The reaction O-H* + Hf(NMe2)4 → O-Hf(NMe2)3* + HNMe2 (first ligand exchange) on hydroxylated monoclinic ZrO₂(001) with 7.5×10¹⁴ cm⁻² bridging OH groups (lateral cell area of 1.07 nm²) was studied in RPBE//r2SCAN+rVV10 (remark: not checked against measurements), where its ΔE_rxn from the separated reactants to the separated products equals 0.04 eV, its reaction energy ΔE, separated reactants → separated products, at the most favorable site found equals -0.35 eV, its energy of reaction from isolated reactants to adsorbed products, before any product desorbs equals 0.50 eV and its desorption energy of the gas-phase product equals -0.46 eV.